With r2SCAN, we obtain for orthorhombic Th2O(PO4)2 [Cmce] (at 300 K) a κL ∥ a (within one 100 nm grain) of 2.9 W/(m·K), a grain-interior phonon thermal conductivity parallel to b at 100 nm grain size of 1.9 W/(m·K) and a κL ∥ c (within one 100 nm grain) of 1.8 W/(m·K).
Calculations on triclinic Li2C2N8·2H2O [P-1] (at 300 K) with r2SCAN+rVV10 yield a κL ∥ a (within one 100 nm grain) of 6.6 W/(m·K), a grain-interior phonon thermal conductivity parallel to b at 100 nm grain size of 6.9 W/(m·K) and a κL ∥ c (within one 100 nm grain) of 3.5 W/(m·K).
With r2SCAN+U, we obtain for monoclinic K3Co2F7 [C2] (at 300 K) a κL ∥ a (within one 100 nm grain) of 1.2 W/(m·K), a grain-interior phonon thermal conductivity parallel to b at 100 nm grain size of 2.2 W/(m·K) and a κL ∥ c (within one 100 nm grain) of 2.2 W/(m·K).
With r2SCAN, we obtain for rhombohedral KBe2(BO3)F2 [R-3c] (at 300 K) a κL ∥ a (within one 100 nm grain) of 4.7 W/(m·K), a grain-interior phonon thermal conductivity parallel to b at 100 nm grain size of 4.7 W/(m·K) and a κL ∥ c (within one 100 nm grain) of 1.1 W/(m·K).
With r2SCAN, we obtain for rhombohedral ordered Ba1.5Sr0.5ZnWO6 [R3m] (at 300 K) a κL ∥ a (within one 100 nm grain) of 1.8 W/(m·K), a grain-interior phonon thermal conductivity parallel to b at 100 nm grain size of 1.8 W/(m·K) and a κL ∥ c (within one 100 nm grain) of 1.8 W/(m·K).
With r2SCAN, we obtain for ABW-type CsAlSiO4 (at 300 K) a κL ∥ a (within one 100 nm grain) of 0.99 W/(m·K), a grain-interior phonon thermal conductivity parallel to b at 100 nm grain size of 2.6 W/(m·K) and a κL ∥ c (within one 100 nm grain) of 2.7 W/(m·K).
Calculations on monoclinic Ca2VO3(AsO4) [Cm] (at 300 K) with r2SCAN yield a κL ∥ a (within one 100 nm grain) of 3.6 W/(m·K), a grain-interior phonon thermal conductivity parallel to b at 100 nm grain size of 2.7 W/(m·K) and a κL ∥ c (within one 100 nm grain) of 3.0 W/(m·K).
Calculations on Ti3W(PO4)6 [R3] (at 300 K) with r2SCAN yield a κL ∥ a (within one 100 nm grain) of 1.6 W/(m·K) and a grain-interior phonon thermal conductivity parallel to b at 100 nm grain size of 1.6 W/(m·K).
With r2SCAN+U, we obtain for triclinic Nd2Co(SO4)2(TeO3)2 [P-1] (at 300 K) a κL ∥ a (within one 100 nm grain) of 2.2 W/(m·K), a grain-interior phonon thermal conductivity parallel to b at 100 nm grain size of 1.4 W/(m·K) and a κL ∥ c (within one 100 nm grain) of 1.4 W/(m·K).
With r2SCAN+U, we obtain for NaV(SO4)2 [C2/m] (at 300 K) a κL ∥ a (within one 100 nm grain) of 1.9 W/(m·K), a grain-interior phonon thermal conductivity parallel to b at 100 nm grain size of 3.4 W/(m·K) and a κL ∥ c (within one 100 nm grain) of 1.1 W/(m·K).
Calculations on NASICON-type SrZr4(PO4)6 (at 300 K) with r2SCAN yield a κL ∥ a (within one 100 nm grain) of 1.2 W/(m·K), a grain-interior phonon thermal conductivity parallel to b at 100 nm grain size of 1.2 W/(m·K) and a κL ∥ c (within one 100 nm grain) of 1.1 W/(m·K).
With r2SCAN, we obtain for Na2CN2 [C2/m] (at 300 K) a κL ∥ a (within one 100 nm grain) of 5.8 W/(m·K), a grain-interior phonon thermal conductivity parallel to b at 100 nm grain size of 6.0 W/(m·K) and a κL ∥ c (within one 100 nm grain) of 4.7 W/(m·K).
With r2SCAN, we obtain for rhombohedral ZrTa(PO4)3 [R3c] (at 300 K) a κL ∥ a (within one 100 nm grain) of 1.6 W/(m·K), a grain-interior phonon thermal conductivity parallel to b at 100 nm grain size of 1.6 W/(m·K) and a κL ∥ c (within one 100 nm grain) of 1.3 W/(m·K).
With r2SCAN, we obtain for blossite (Cu2V2O7) (at 300 K) a κL ∥ a (within one 100 nm grain) of 1.4 W/(m·K), a grain-interior phonon thermal conductivity parallel to b at 100 nm grain size of 1.2 W/(m·K) and a κL ∥ c (within one 100 nm grain) of 2.0 W/(m·K).
Calculations on Gd2Zn(SO4)2(TeO3)2 [P-1] (at 300 K) with r2SCAN yield a κL ∥ a (within one 100 nm grain) of 2.0 W/(m·K), a grain-interior phonon thermal conductivity parallel to b at 100 nm grain size of 1.4 W/(m·K) and a κL ∥ c (within one 100 nm grain) of 1.4 W/(m·K).
Calculations on PdSO3 [P21/m] (at 300 K) with r2SCAN+rVV10 yield a κL ∥ a (within one 100 nm grain) of 2.5 W/(m·K), a grain-interior phonon thermal conductivity parallel to b at 100 nm grain size of 12 W/(m·K) and a κL ∥ c (within one 100 nm grain) of 6.5 W/(m·K).
Calculations on monoclinic Sr2ZnRhO6 [P2_1/c] (at 300 K) with r2SCAN yield a κL ∥ a (within one 100 nm grain) of 2.1 W/(m·K), a grain-interior phonon thermal conductivity parallel to b at 100 nm grain size of 2.1 W/(m·K) and a κL ∥ c (within one 100 nm grain) of 2.0 W/(m·K).
With r2SCAN, we obtain for rhombohedral CaGe(SO4)3 [R3c] (at 300 K) a κL ∥ a (within one 100 nm grain) of 1.5 W/(m·K), a grain-interior phonon thermal conductivity parallel to b at 100 nm grain size of 1.5 W/(m·K) and a κL ∥ c (within one 100 nm grain) of 1.8 W/(m·K).
With r2SCAN, we obtain for junitoite (CaZn2Si2O7·H2O) (at 300 K) a κL ∥ a (within one 100 nm grain) of 2.2 W/(m·K), a grain-interior phonon thermal conductivity parallel to b at 100 nm grain size of 3.1 W/(m·K) and a κL ∥ c (within one 100 nm grain) of 3.1 W/(m·K).
Calculations on monoclinic Co(SO4)2 [C2/m] (at 300 K) with r2SCAN+U+rVV10 yield a κL ∥ c (within one 100 nm grain) of 14 W/(m·K).
With r2SCAN, we obtain for monoclinic CaMoN3 [C2/m] (at 600 K) a κL ∥ a (within one 100 nm grain) of 2.1 W/(m·K), a grain-interior phonon thermal conductivity parallel to b at 100 nm grain size of 4.1 W/(m·K) and a κL ∥ c (within one 100 nm grain) of 2.7 W/(m·K).
Calculations on monoclinic KNiGa2(PO4)3·2H2O [C2/c] (at 300 K) with r2SCAN+U yield a κL ∥ a (within one 100 nm grain) of 1.3 W/(m·K) and a grain-interior phonon thermal conductivity parallel to b at 100 nm grain size of 1.0 W/(m·K).
Calculations on monoclinic Ni(SCN)2 [C2/m] (at 300 K) with r2SCAN+rVV10 yield a κL ∥ a (within one 100 nm grain) of 9.7 W/(m·K) and a grain-interior phonon thermal conductivity parallel to b at 100 nm grain size of 5.9 W/(m·K).
With r2SCAN, we obtain for orthorhombic SrB5O7F3 [Cmc2_1] (at 600 K) a κL ∥ a (within one 100 nm grain) of 2.0 W/(m·K), a grain-interior phonon thermal conductivity parallel to b at 100 nm grain size of 0.89 W/(m·K) and a κL ∥ c (within one 100 nm grain) of 2.0 W/(m·K).